transition-state theory on optB88-vdW//r²SCAN+rVV10 gives the reaction Mo(cht)(CO)3 → C10H7MoO3* + H* (by C-H scission; Mo(cht)(CO)3 = tricarbonyl(cycloheptatriene)molybdenum) at a full inhibitor layer of bis(dimethylamino)dimethylsilane (bound by SiMe2(NMe2)2 → SiC4H12N* + C2H6N*; 1.3 per nm²), less one molecule per cell, on bare W(110) (1.48 nm² cell, gas at 10 Pa) (remark: not checked against measurements; with estimated vibrations) an Arrhenius activation energy of the surface reaction starting from the adsorbed state at 250 °C of 0.71 eV, a lg(k/s⁻¹) for the reaction starting from the adsorbed state, 250 °C of 6.3, a log k$_{b}$ (base 10, backward reaction, s⁻¹) at 250 °C of 5.0 and a log10 of the reaction probability per impingement at T = 250 °C of 0.0.
a collision-limit estimate on r²SCAN-D4//PBE0-D3(BJ) gives the gas-phase reaction SCl → S + Cl (remark: not checked against measurements) an upper-limit estimate of log10(k$_{∞}$ / s⁻¹) at T = 200 °C of -17.8, an upper-limit estimate of log10(k$_{∞}$ / s⁻¹) at T = 300 °C of -12.1 and an upper-limit estimate of log10(k$_{∞}$ / s⁻¹) at T = 400 °C of -8.1.
r²SCAN ΔSCF on r²SCAN+rVV10 geometries gives an N atom (bonded to 2 C and Zr; accepting an H bond from O) of intact adsorbed ZrCp(NMe2)3 on amorphous InGaZnO4 with 6.9 OH per nm² (coverage 0.86 per nm²) (remark: its lab check passed, but had no case like this; one small patch, and a learned potential made the glass; the surface is metastable, as it has a lower form; at best metastable, as a reacted form is lower) a N 1s BE (vs. E$_{vac}$ of the adsorbate-free surface, one-point calibration to experiment) of 402.60 eV.
RPBE//rev-vdW-DF2 gives an adsorption layer of SiCl on the (210) facet of HfSi (silicon termination, cell edges b < c < a) (slab cell with a surface area of 1.07 nm²) (remark: not checked against measurements; at best metastable in rev-vdW-DF2) an adlayer formation energy per adsorbate at 1.9 nm⁻², from SiH$_{4}$(g), HCl(g) and H$_{2}$(g) of -0.86 eV and an adlayer formation energy per adsorbate at 2.8 nm⁻², from SiH$_{4}$(g), HCl(g) and H$_{2}$(g) of -0.77 eV.
r²SCAN+rVV10 gives Hf$_{0.5}$Zr$_{0.5}$O$_{2}$ + 12.5 at.% Ce (cation basis), orthorhombic Pbca, antipolar (fully relaxed, single Hf$_{14}$Zr$_{14}$Ce$_{4}$O$_{64}$ SQS) a pseudocubic lattice parameter, shortest axis of 5.072 Å, an intermediate-length cell edge in the pseudocubic setting of 5.120 Å and a largest of the three pseudocubic cell lengths of 5.276 Å.
rev-vdW-DF2//r²SCAN+rVV10 gives the etch step *RuOCl2 + *Cl → RuOCl3(g) (the Ru is an adatom, and takes Cl from the terrace) on Ru(0001) with 6.0 Cl per nm² on its terrace (1.01 nm² cell) (remark: not checked against measurements; the open-shell product is less sure) a net reaction energy after product desorption of 4.11 eV, a ΔE$_{des}$ of the gaseous product of 3.98 eV and a product desorption energy, starting from its lowest-energy adsorption mode found of 4.36 eV.
LAK with a full core hole on r²SCAN geometries gives an O atom (neighbours Zn at 2.00 Å (which has 4 O), In at 2.11 Å (5 O), In at 2.36 Å (5 O), In at 2.41 Å (5 O)) in amorphous In-Ga-Zn oxide (In:Ga:Zn = 4:1:1) (defect-free, quenched sample 3, 1 eV broadening, energy scale calibrated to ZnO's measured peak) (remark: such values missed their lab check; a learned potential made the glass) an O K-edge absorption onset at a cross section of 0.25 Mb of 531.31 eV, a spectral centroid E$_{c}$ of the oxygen K-edge absorption in the range 528 to 548 eV of 538.03 eV, a position of the 1st of 2 absorption peaks at the O K edge of 533.2 eV and an absorption peak position E$_{peak}$ at the O K edge (peak 2 of 2) of 538.0 eV.
PBEsol gives interstitial O in a stack of monoclinic HfO2(010) between W(110) electrodes with 5.6 more O per nm² (1.3 angstrom from the electrode's outer atomic plane at interface no. 2, 9.4×10¹³ per square centimetre) (remark: one site in one model) a number of electrons transferred from the defect to the electrode (Bader) of -1.01 and a q$_{B}$(O), the net Bader charge of -1.21 e.
r²SCAN+rVV10 predicts that a free-standing (001) film of 12 cation layers cut from polar orthorhombic (Pca21) ZrO2 (polar axis c, with 1 × (F⁻ added on the positive face and O replaced by F on the negative face) per 27 Å² cell) (remark: not checked against measurements) has an expansion (+) or contraction (−) of the 1–2 cation layer spacing relative to bulk (numbering starts at the face the polarization points toward) of -5.3 %, an expansion (+) or contraction (−) of the 2–3 cation layer spacing relative to bulk (numbering starts at the face the polarization points toward) of -0.8 %, an expansion (+) or contraction (−) of the 3–4 cation layer spacing relative to bulk (numbering starts at the face the polarization points toward) of -0.5 %, an expansion (+) or contraction (−) of the 4–5 cation layer spacing relative to bulk (numbering starts at the face the polarization points toward) of -0.1 %, an expansion (+) or contraction (−) of the 5–6 cation layer spacing relative to bulk (numbering starts at the face the polarization points toward) of -0.1 % and an expansion (+) or contraction (−) of the 6–7 cation layer spacing relative to bulk (numbering starts at the face the polarization points toward) of 0.0 %.
rev-vdW-DF2//r²SCAN+rVV10 predicts that the reaction Sn* + 4 F* + CH3OH(g) → Sn vacancy + SnF3(OCH3)(g) + HF(g) at a top Sn atom (originally bonded to 5 O and 1 F) on rutile-structured SnO$_{2}$(110) after surface fluorination to 9.3 F/nm² (1.29 nm² slab cell) (remark: r2SCAN+rVV10 missed its lab check on which materials etch; its electronic state is in doubt; sensitive to the slab's thickness) has an overall reaction energy, normalised to the number of atoms removed of 4.87 eV.
rev-vdW-DF2//r²SCAN+rVV10 predicts that the etch step (*Si)(*SiH)2SiBr + HF(g) → (*Si)(*SiH)SiBrF + *SiH2 (HF breaking the Si-Si chain bond) on (110) surface of silicon with every outermost atom terminated by a single hydrogen atom (A$_{cell}$ = 1.25 nm²) (remark: not checked against measurements) has a ΔE$_{ads}$ prior to reaction (< 0 when bound) of -0.23 eV, an energy of the product state with respect to the non-interacting reactants of 0.38 eV and an E(product) − E(separated reactants) at the best site found of 0.34 eV.
PBEsol (partly with r²SCAN force constants) + T-matrix and Boltzmann transport gives O$_{i}$ in aluminium arsenide (AlAs) (neutral defects, 1 × 10²⁰ cm⁻³, 300 K, RTA) (remark: the same calculation in r2SCAN missed its lab check; from a small supercell, whose images affect the defect strongly; rough, as an atom is too loosely held to be harmonic) a frequency below which phonons contribute 50% of κ$_{L}$ of 1.5 THz and a mean free path below which phonons carry 50% of the heat of 430 nm.
a collision-limit estimate on ωB97M-V//PBE0-D3(BJ) gives the gas-phase reaction Cu(hfac)(CNMe) → Cu(hfac) + CNMe (CNMe: methyl isocyanide, hfac: hexafluoroacetylacetonato) (remark: not checked against measurements) an upper-limit estimate of log10(k$_{∞}$ / s⁻¹) at T = 200 °C of -2.7, an upper-limit estimate of log10(k$_{∞}$ / s⁻¹) at T = 300 °C of 0.8 and an upper-limit estimate of log10(k$_{∞}$ / s⁻¹) at T = 400 °C of 3.2.
LDA gives anatase TiO$_{2}$ co-doped with 1 Mg and 2 Ta on Ti sites per 8 formula units (configuration: lowest energy found, stress: zero, space group: Cm, axes: ideal anatase with a ≤ b) (remark: not checked against measurements; includes local shifts around the defects) an average a-axis polar displacement of titanium atoms of 0.000 Å, an avg. Ti polar shift ∥ b of 0.012 Å, a mean polar off-centring of titanium along the c axis of 0.028 Å and a P$_{ionic}$ from formal oxidation states of 2.5 μC/cm2.
r²SCAN-D4//ωB97X-D3(BJ) gives the gas-phase dissociative electron attachment e⁻ + MnMe(CO)2 → Mn(CO)2 + CH3⁻ (remark: not checked against measurements) an E$_{th}$ (thermochemical, 0 K) of 1.69 eV.
DD-PBE0 on HSE06 geometries predicts that N$_{O}$ in anatase titania in I4$_{1}$/amd, tetragonal (charge +2, spin 1/2, about Cs symmetry, nucleus: O with 3 Ti at 1.90 to 1.98 Å, 2.69 Å from the atom with the most spin, mean of 2 alike) (remark: this charge is never the stable one) has an isotropic hyperfine parameter a for ¹⁷O of -4.48 MHz, a ¹⁷O anisotropic HFCC A$_{aniso}$ (A∥ = A$_{iso}$ + 2A_aniso) of -2.89 MHz, an e²qQ/h for ¹⁷O of -0.93 MHz and a local spin population from Voronoi analysis of 0.017 electrons.
optB88-vdW//rev-vdW-DF2 predicts that cleavage of hydrogen from surface-bound CH$_{3}$NH$_{2}$, with CH$_{2}$NH$_{2}$ and H both staying adsorbed, on θ-CuAl$_{2}$(001) terminated by aluminum (remark: the same calculation in rev-vdW-DF2 missed its lab check) has an E$_{TS}$ − E$_{IS}$, with the adsorbed reactant as initial state of 1.62 eV and an apparent activation energy relative to the gas-phase reactant of 0.48 eV.
r²SCAN+rVV10 predicts that Ag single atom on pristine 1T-phase ZrS$_{2}$ monolayer, free-standing (initial adsorption site, periodic layer of 48 atoms per supercell) (remark: the spin state depends on the k-mesh) has an E$_{HOMO}$ − E$_{vac}$ (atom side) of -5.01 eV and a bottom empty electronic level, measured from the vacuum level on the side where the atom sits of -4.92 eV.
LAK ΔSCF on r²SCAN geometries predicts that an In atom (neighbours O at 2.10, 2.11, 2.16, 2.19 and 2.20 Å; nearest metal Zn at 2.95 Å) in amorphous oxide of In and Zn in the atomic ratio 1:3 (defect-free, melt-quenched sample 1) (remark: not checked against measurements; a learned potential made the glass) has a XPS chemical shift ΔE$_{b}$ of the In 3d level relative to its mean in the defect-free film of 0.12 eV.
ωB97X-D3(BJ) gives gaseous B(iPr)Cl2⁻ (doublet, anion of: dichloro(isopropyl)borane) a zero-point energy of 2.693 eV.
r²SCAN+rVV10 predicts that the reaction SiF4(g) → SiF3* + F* (dissociative adsorption; SiF3 goes to the C atom and F to the Si atom) at an atom of a step's edge and a top atom bonded to it (bare C and bare Si) on otherwise H-terminated 4H-SiC(0001) with bilayer steps (in-plane supercell area 2.62 nm²) has a ΔE$_{ZPE}$ of the intrinsic activation barrier (adsorbed state → TS) of 0.00 eV, a ΔZPE of the transition state relative to the separated reactants of 0.02 eV, a zero-point energy correction to the adsorption energy before reaction of 0.02 eV and a difference in zero-point energy between the product and the separated reactants (product minus reactants) of 0.06 eV.
PBEsol at r²SCAN's lattice gives B$_{i}$ in zinc-blende SiGe (an ordered alloy, charge +1, C3v symmetry, local vibrational mode: the 2nd highest of 3 found about its light atoms, mostly of atoms other than the defect's B, in a phonon gap) (remark: its lab check passed, but had no case like this; the structure may be metastable in r2SCAN; further local modes may be missing) a harmonic mode frequency ω (64-site supercell, Brillouin zone sampled at one point) of 265 1/cm.
HSE06 gives V$_{O}$–F$_{O}$ in alpha-aluminium oxide in R$\bar{3}$c, rhombohedral (charge 0, spin 1/2, about C1 symmetry, nucleus: Al with 5 O at 1.88 to 2.01 Å, 2.71 Å from the atom with the most spin) an e²qQ/h of ²⁷Al of -6.44 MHz, an asymmetry parameter η of 0.35, a local spin population from Voronoi analysis of 0.186 electrons, a PAW-sphere s spin population of the atom of 0.050 electrons, a local p-channel spin population (PAW-sphere projection) of 0.043 electrons and an atomic d spin population ρ$_{d}$ (PAW sphere) of 0.008 electrons.
B2GP-PLYP-D3(BJ)//ωB97X-D3(BJ) gives gaseous RuI2(CO)2 (name: dicarbonyldiiodoruthenium) (remark: not checked against measurements) a vertical IP of 8.36 eV, an adiabatic ionization energy of 8.36 eV and an adiabatic electron affinity E$_{ea}$ of 3.10 eV.